{"formula": "orthorhombic InAl3P3Sb", "sg": "Pmm2", "case": "under biaxial strain of +1.5% in the (001) plane", "xc": "HSE06", "largest Sb–ligand distance in the first coordination shell [Å]": 2.618, "perpendicular strain ε⊥ along the (001) normal [%]": -1.535}
{"formula": "orthorhombic BaSbAs", "sg": "Amm2", "case": "at 4.5 gigapascals", "xc": "r2SCAN", "largest Sb–ligand distance in the first coordination shell [Å]": 3.570, "volume change [%]": -9.587}
{"formula": "monoclinic InAu2Sb", "sg": "Pm", "case": "-1.5% uniaxial deformation along [010]", "xc": "r2SCAN", "largest Sb–ligand distance in the first coordination shell [Å]": 2.904, "mean strain normal to the load axis [%]": 0.616}
{"formula": "orthorhombic TaNb2Sb3", "sg": "Imm2", "case": "at 3 gigapascals", "xc": "r2SCAN", "largest Sb–ligand distance in the first coordination shell [Å]": 2.793, "volume change [%]": -2.090}
{"formula": "SbNbO4", "sg": "Cmc21", "case": "-0.8% biaxial strain in the (001) plane", "xc": "HSE06", "largest Sb–ligand distance in the first coordination shell [Å]": 2.187, "perpendicular strain ε⊥ along the (001) normal [%]": 0.846}
{"formula": "orthorhombic BaCaBeSb2", "sg": "Cmc2_1", "case": "under biaxial strain of -0.8% in the (100) plane", "xc": "r2SCAN", "largest Sb–ligand distance in the first coordination shell [Å]": 2.684, "perpendicular strain ε⊥ along the (100) normal [%]": 0.544}
{"formula": "chalcostibite CuSbS2", "case": "-0.5% uniaxial deformation along [001]", "xc": "r2SCAN", "largest Sb–ligand distance in the first coordination shell [Å]": 2.586, "mean strain normal to the load axis [%]": 0.114}
{"formula": "monoclinic InGaAl2Sb2As2", "sg": "Cm", "case": "+1.2% uniaxial deformation along [010]", "xc": "HSE06", "largest Sb–ligand distance in the first coordination shell [Å]": 2.804, "mean strain normal to the load axis [%]": -0.292}
{"formula": "orthorhombic Al3PAsSb", "sg": "C222", "case": "-3% uniaxial deformation along [010]", "xc": "r2SCAN", "largest Sb–ligand distance in the first coordination shell [Å]": 2.613, "mean strain normal to the load axis [%]": 1.009}
{"formula": "Ga5P4Sb", "sg": "Imm2", "xc": "HSE06", "largest Sb–ligand distance in the first coordination shell [Å]": 2.616}
{"formula": "K2ScSbTe3S", "sg": "Pm", "case": "-2.4% uniaxial strain along [001]", "xc": "r2SCAN", "largest Sb–ligand distance in the first coordination shell [Å]": 3.208, "mean strain normal to the load axis [%]": 0.616}
{"formula": "K2AgSb", "sg": "Cmcm", "case": "-2.25% uniaxial strain along [100]", "xc": "r2SCAN", "largest Sb–ligand distance in the first coordination shell [Å]": 2.705, "mean strain normal to the load axis [%]": 0.308}
{"formula": "monoclinic Co2SbAsS2", "sg": "P2_1", "case": "+3% uniaxial deformation along [001]", "xc": "HSE06", "largest Sb–ligand distance in the first coordination shell [Å]": 2.513, "mean strain normal to the load axis [%]": -0.318}
{"formula": "In3GaAs3Sb", "sg": "Pm", "case": "-1.5% uniaxial strain along [001]", "xc": "r2SCAN", "largest Sb–ligand distance in the first coordination shell [Å]": 2.773, "mean strain normal to the load axis [%]": 0.417}
{"formula": "orthorhombic Sb4Se3", "sg": "Pnma", "xc": "r²SCAN+D3(BJ)", "largest Sb–ligand distance in the first coordination shell [Å]": 2.881}
{"formula": "triclinic In5SnSb3Te", "sg": "P1", "case": "-2.4% uniaxial deformation along [010]", "xc": "r2SCAN", "largest Sb–ligand distance in the first coordination shell [Å]": 2.846, "mean strain normal to the load axis [%]": 0.714}
{"formula": "orthorhombic Ca2MgAsSb", "sg": "Cmc2_1", "case": "at 2 gigapascals", "xc": "r2SCAN", "largest Sb–ligand distance in the first coordination shell [Å]": 3.230, "volume change [%]": -4.267}
{"formula": "orthorhombic Ca2BiSb2", "sg": "Immm", "case": "under biaxial strain of -1.2% in the (100) plane", "xc": "r2SCAN", "largest Sb–ligand distance in the first coordination shell [Å]": 3.392, "perpendicular strain ε⊥ along the (100) normal [%]": 1.059}
{"formula": "orthorhombic ordered AlP0.75Sb0.25", "sg": "Amm2", "case": "+1% uniaxial deformation along [100]", "xc": "PBEsol", "largest Sb–ligand distance in the first coordination shell [Å]": 2.580, "mean strain normal to the load axis [%]": -0.261}
{"formula": "orthorhombic ordered Ga0.8Al0.2Sb", "sg": "Imm2", "xc": "r2SCAN", "largest Sb–ligand distance in the first coordination shell [Å]": 2.673}
{"formula": "orthorhombic GaAlAsSb", "sg": "Pmc2_1", "case": "under biaxial strain of -0.5% in the (100) plane", "xc": "HSE06", "largest Sb–ligand distance in the first coordination shell [Å]": 2.642, "perpendicular strain ε⊥ along the (100) normal [%]": 0.300}
{"formula": "monoclinic B3PAsSb", "sg": "Cm", "case": "-1.6% uniaxial deformation along [100]", "xc": "r2SCAN", "largest Sb–ligand distance in the first coordination shell [Å]": 2.264, "mean strain normal to the load axis [%]": 0.180}
{"formula": "orthorhombic In2TlAl2Sb5", "sg": "Imm2", "xc": "r2SCAN", "largest Sb–ligand distance in the first coordination shell [Å]": 2.880}
{"formula": "monoclinic AlGa2P2Sb", "sg": "Cm", "case": "under biaxial strain of +1% in the (100) plane", "xc": "r2SCAN", "largest Sb–ligand distance in the first coordination shell [Å]": 2.660}